Simulation summary

Crystal  Space group  Case  Method  Remark  D(E) averaged from about 0.4 eV below to about 0.4 eV above EF [states/eV per atom]  Spin polarization near the Fermi level [%]  Total spin magnetic moment of the cell [μB]  Maximum local spin moment [μB]
Ca2FeIrO6  C2/m  neutral O vacancy (3-fold site), 40-atom cell  optPBE-vdW  not the ground state; doubtful  0.584  26.15  12.72  3.478